First-principles data

Experimentally, unstrained SrRuO3 (orthorhombic perovskite, Pnma) has a saturation moment per atom of 0.28 μB.
Task: estimate the DFT-PBE result for orthorhombic perovskite monostrontium ruthenate (strained +3% in shear between [010] and [001]).
Answer: total magnetic moment per atom 0.39 μB per atom